CsCl-type cobalt aluminide, Ni<sub>Al</sub> center, 1 in 16 by mBEEF → density of states within about 0.4 eV of the Fermi level 0.401 states/eV per atom
(010)-oriented Pb<sub>5</sub>HgTe<sub>6</sub> surface in C2/m, 13.5 Å film by DFT (PBEsol) → computed band gap 0.69 eV
In<sub>2</sub>AlGa<sub>5</sub>P<sub>6</sub>Sb<sub>2</sub> in Cm by r2SCAN meta-GGA → energy of mixing from InGa3P3Sb and InAl3P3Sb in the P3m1 structure 14.18 meV/atom
Ca<sub>2</sub>Ru<sub>2</sub>O<sub>7</sub> in I4<sub>1</sub>/amd, F<sub>O</sub> center (next to 2 Ru), 1 in 28 by HSE06 hybrid DFT (remark: doubtful: the cell isn't fully relaxed) → substitution energy -2.61 eV
HfSn<sub>3</sub>S<sub>5</sub>Se<sub>3</sub> in Pm, 2D slab, 2 layers by HSE06+D3 → cleavage energy 0.21 J/m²
BaCa<sub>2</sub>MgSi<sub>2</sub>O<sub>8</sub> in P-3 by HSE06 hybrid DFT → electron effective mass 0.41 electron masses
In<sub>2</sub>Se<sub>5</sub> in Cc by HSE06+D3 → computed band gap 1.98 eV
Sc<sub>5</sub>AlN<sub>6</sub> in Cmmm, V<sub>Sc</sub><sup>×</sup> center (site 2 of 3), 24-atom cell by r2SCAN meta-GGA → mean outward shift of the defect site's first shell of neighbours 0.113 Å, largest shift of a host atom 0.243 Å
Ti<sub>3</sub>IrO in Cmcm by r2SCAN meta-GGA → density of states within about 0.4 eV of the Fermi level 0.627 states/eV per atom
TiMoNi<sub>4</sub>Si<sub>9</sub> in Cm, V<sub>Ni</sub><sup>×</sup> center (site 4 of 4), 45-atom cell, from the pure elements by HSE06 hybrid DFT (remark: doubtful: it includes the strain energy of another functional's geometry) → formation energy 2.50 eV
CuAl<sub>2</sub>Se<sub>3</sub>I in Cm by HSE06 hybrid DFT → formation energy -0.85 eV per atom
HfNb<sub>3</sub>CN<sub>2</sub> in Imm2 by MACE-MPA-0 (machine-learned potential) → lowest optical phonon at the zone centre (negative if imaginary) 107.2 cm⁻¹
CaCu<sub>2</sub>Al in R-3m, Cu<sub>i</sub><sup>×</sup> center, 32-atom cell, from the pure elements by r2SCAN meta-GGA → formation energy 0.75 eV
(010)-oriented arsenopyrite-type FeAsSe surface, 8.7 Å film by r2SCAN meta-GGA → mean distance to the nearest neighbour 2.285 Å, distance between the film's outermost nuclei 7.518 Å, shortest distance between two atoms 2.228 Å
Pd<sub>3</sub>Ni<sub>2</sub> in C2/c, Ni<sub>Pd</sub><sup>×</sup> center (next to 6 Ni and 6 Pd), 30-atom cell, Pd-rich by DFT (PBEsol) → formation energy -0.04 eV
Zr4In2N in I41/amd, (001) surface, 13.8 Å film by r2SCAN+D3(BJ)-ATM+SOC → density of states within about 0.2 eV of the Fermi level 0.674 states/eV per atom
Zr3NiAuCuAl3 in P3, neutral B interstitial, 27-atom cell by r2SCAN meta-GGA → density of states within about 0.4 eV of the Fermi level 0.476 states/eV per atom
(001)-oriented RbSbO<sub>2</sub> surface in C2/c, 4.7 Å film by HSE06 hybrid DFT → ionization energy 5.05 eV
Zn<sub>5</sub>S<sub>3</sub>Se<sub>2</sub> in C2 by PET-MAD-S 1.6 (machine-learned potential) → volume 20.8 Å³ per atom
Rb<sub>2</sub>AgCl<sub>7</sub> in C2/m, V<sub>Ag</sub><sup>×</sup> center, 40-atom cell by HLE17 (remark: doubtful) → computed widest gap near the Fermi level 0.880 eV
Ni<sub>9</sub>PbGe<sub>2</sub> in P-3m1 by HSE12 (remark: doubtful: it includes the strain energy of another functional's geometry) → energy of mixing from Ni3Ge and Ni3Pb in the Pm-3m structure 35.60 meV/atom
Hf3Zr2C3N2 in Cm, S substituting for C (site 1 of 3), 1 in 9 by DFT (PBEsol) → substitution energy -0.07 eV
IrSbS in Pca21, (010) surface, 6.0 Å film by DFT (PBEsol) → electron affinity 4.52 eV
Mg<sub>3</sub>In<sub>2</sub>Ga, thin (010)-oriented layer, about 14 Å thick ({110} on the underlying tetragonal axes) by HISS (remark: doubtful) → density of states within about 0.2 eV of the Fermi level 0.334 states/eV per atom